Computed values

- BiInSb2Te6, sheet, +2.4% biaxial strain in its plane: PBE+D3(BJ) (remark: doubtful) EA 4.59 eV